According to ωB97X-D3(BJ), gaseous SnMe2F (name: fluorodimethyltin) has a distance from the tin centre to a ligand carbon atom of 2.149 Å, an internuclear separation R(Sn–F) of 1.949 Å, an angle between two Sn–C bonds of 113 degrees and a carbon–tin–fluorine angle of 102 degrees.
At the PBE0-D3(BJ) level, gaseous Zr(NMe2)2 (remark: a ground state's spin is unsure) shows a d_Zr-N (central atom-ligand bond) of 2.000 Å, an IAO atomic charge at the Zr center of 0.53 e and a QTAIM charge on the central Zr of 1.20 e.
According to DD-PBE0, substitutional hydrogen on an oxygen site, H_O, in amorphous indium gallium zinc oxide (In:Ga:Zn = 5:1:6) (Fermi level at the conduction band minimum, against ½O2 and ½H2) (remark: a learned potential made the glass; not checked against measurements) has a σ(E_f) over sites, q = +1 of 0.29 eV.
At the CCSD(T)//ωB97X-D3(BJ) level, the SiH3⁻ + Se DEA channel of gaseous Se(SiH3) (remark: not checked against measurements) shows a 0 K thermochemical limit for the reaction of 1.71 eV.
At the r2SCAN+rVV10 level, the etch step *MoI2 + *I → MoI3(g) (the Mo is an adatom, and takes I from the terrace) on Mo(110) + 0.9 I nm⁻² (terrace) (1.12 nm² cell) (remark: not checked against measurements) shows an activation barrier of 0.37 eV and a reverse barrier from the adsorbed products of 0.03 eV.
At the RPBE//rev-vdW-DF2 level, the loss of one H atom from adsorbed Ti(NH3)I to the N/Ti-terminated TiN(100) surface, leaving Ti(NH2)I* and H* (remark: this method puts whole depositions too far uphill) shows a ΔE of reaction with adsorbates at infinite separation of -0.58 eV.
At the ωB97X-D3(BJ) level, gaseous MoOCl(NEtMe) (name: chloro(ethylmethylamido)oxomolybdenum) (remark: a ground state's spin is unsure) shows an internuclear separation R(Mo–O) of 1.659 Å, an internuclear separation R(Mo–Cl) of 2.303 Å, an internuclear separation R(Mo–N) of 1.928 Å, a chlorine–molybdenum–nitrogen angle of 114 degrees, a chlorine–molybdenum–oxygen angle of 119 degrees and a nitrogen–molybdenum–oxygen angle of 124 degrees.
According to r2SCAN+rVV10//rev-vdW-DF2, a (110) slab of CuAl2 (space group #140) (outer planes as cut: Cu2/Al/Al2/Al at depths of 0.0/0.8/2.1/3.5 Å, axes: 6.0 × 6.0 × 4.9 Å) (remark: not checked against measurements) has a work function of 4.6 eV.
At the rev-vdW-DF2 level, CH3C(ads) → CH2C(ads) + H(ads) on hexagonal MoSi2(10-11) (Si termination) (remark: not checked against measurements) shows a ΔE of reaction with adsorbates at infinite separation of -0.16 eV.
According to RPBE//rev-vdW-DF2, the reaction Ti(N(CH3)2)2Cl* → Ti(N(CH3)2)2* + Cl* on Al-terminated γ-TiAl(110) (remark: may include the slab's own magnetism) has an activation energy from the adsorbed reactant of 0.42 eV.
At the B2GP-PLYP-D3(BJ)//ωB97X-D3(BJ) level, the gas-phase dissociative ionization e⁻ + SiF2(NEtMe) → SiF2⁺ + NEtMe + 2 e⁻ (remark: not checked against measurements) shows a 0 K thermochemical limit for the reaction of 12.72 eV.
At the r2SCAN-D4//ωB97X-D3(BJ) level, the gas-phase dissociative electron attachment e⁻ + SiCl2(OH) → SiCl2⁻ + OH (remark: not checked against measurements) shows a 0 K thermochemical limit for the reaction of 2.40 eV.
At the LDA on r2SCAN+rVV10 geometries level, Si on the Al site at the 180° domain boundary on the (10-10) plane in wurtzite AlN (the zigzag inversion boundary IDB*, at +4% biaxial strain across the polar axis, charge +1, one defect per 94 Å² of wall) (remark: not checked against measurements; uncorrected for its images' field, which can attract the wall) shows a binding energy of the defect to the domain wall, positive for attraction of 0.061 eV and a defect energy offset between the two domains, magnitude of 0.000 eV.
At the r2SCAN+rVV10 level, fluorinated ZrO2(-111) (monoclinic, rearranged, with F) following O → 2 F substitution at 1.5 sites/nm² (1.33 nm² cell) (remark: a rebuilt layer, which a real surface needn't reach) shows a ΔE_vac vs. the unmodified surface (referenced to the potential deep in the slab) of -0.49 eV.
At the ωB97M-V//ωB97X-D3(BJ) level, the gas-phase dissociation Si(O)H2⁺ → Si(O)H + H⁺ (remark: not checked against measurements; the ion is at best metastable) shows a D(0 K) of 6.52 eV.
At the detailed balance with unit sticking on r2SCAN+rVV10//rev-vdW-DF2 level, TaF4 adsorbed on Si-terminated TaSi2(10-12) (remark: the same calculation in rev-vdW-DF2 missed its lab check on binding energies) shows a log10 k_des(200 °C) in s⁻¹ of -8.5, a log10 k_des(300 °C) in s⁻¹ of -4.1 and a log10 k_des(400 °C) in s⁻¹ of -0.9.